Q: What does DFT-HSE06 give for the (010) surface of Ge3Se4 (C2/m) (7.4 Å film) (remark: doubtful: this k-mesh is coarse for a metal)?
A: The E_vac − E_VBM is 5.4 eV.

Task: estimate the sX-LDA result for Ga_Hg in AlHg2AgTe4 (I-42m) (on 1 of 8 sublattice sites) (remark: doubtful).
Answer: net μ_spin per cell 1 μ_B

Task: estimate the PBEsol+DMFT result for the (100) surface of Ti2Sr2As2OF2 (I4/mmm) (4.0 Å thin film).
Answer: calculated band gap 0.0 eV

Task: estimate the DFT-PBEsol result for Mo_Ni in L12 Ni3Mn (x_Mo = 4.17%) (remark: doubtful).
Answer: net μ_spin per cell 34.28 μ_B and largest on-site spin moment 3.078 μ_B

Q: What does PBEsol+DMFT give for Ge_Fe in L10 FeNi (on 1 of 16 sublattice sites)?
A: The largest lasting magnetic moment of any d shell in the paramagnetic regime is 2.261 μ_B and the maximum instantaneous local moment of a d shell is 2.603 μ_B.

Task: estimate the r2SCAN+rVV10 result for the (100) surface of RuCrTa6 (I4/mmm) (4.5 Å thin film).
Answer: work function Φ 4.7 eV

Task: estimate the HISS result for the (10-10) surface of AlLa6Te2 (P-62m) (22.4 Å thin film).
Answer: work function Φ 3.0 eV

Task: estimate the HISS result for the (100) surface of La3Mn2N5 (Immm) (5.4 Å film) (remark: not the ground state).
Answer: calculated band gap 0.0 eV

Q: What does DFT-PBEsol give for BiScSe (P4/nmm)?
A: The average DOS within approximately ±0.2 eV of the Fermi level is 0.452 states/eV per atom, the modulus of rigidity (Hill average) is 34.63 GPa, the VRH-averaged elastic modulus E is 85.94 GPa, the elastic stiffness constant C11 is 117.5 GPa, the elastic stiffness constant C12 is 44.42 GPa and the elastic stiffness constant C13 is 21.43 GPa.

Q: What does vdW-DF give for the (100) surface of Ir2Ti (Cmmm) (7.7 Å thin film)?
A: The average DOS within approximately ±0.2 eV of the Fermi level is 0.933 states/eV per atom.

Task: estimate the DFT-r2SCAN result for the (100) surface of CdSbP (C2) (6.6 Å film).
Answer: surface energy γ 0.6 J m-2

Q: What does DFT (LDA) give for the (101) surface of rutile-type IrO2 (10.3 Å thin film) (remark: doubtful: it includes the strain energy of another functional's geometry)?
A: The surface energy γ is 2.2 J m-2.

Task: estimate the DFT-r2SCAN result for the (110) surface of ZrPdIn2 (Cmcm) (8.1 Å film).
Answer: mean nearest-neighbor separation 2.674 Å, slab thickness between the outermost nuclei 6.626 Å and minimum nearest-neighbour distance 2.633 Å

Task: estimate the DFT-r2SCAN result for Te_P in ZnNi5P (P4/mmm) (on 1 of 4 sublattice sites).
Answer: substitution energy E_sub 2.7 eV

Task: estimate the mBEEF result for the (10-10) surface of Al3PAs2 (P63mc) (10.3 Å film).
Answer: calculated band gap 2.0 eV

Task: estimate the DFT-HSE06 result for Tl3OAt (P6_3/mmc).
Answer: a 7.436 Å, length of lattice vector c 6.514 Å, density ρ 8.933 g/cc, mean nearest-neighbor separation 2.804 Å and minimum nearest-neighbour distance 2.574 Å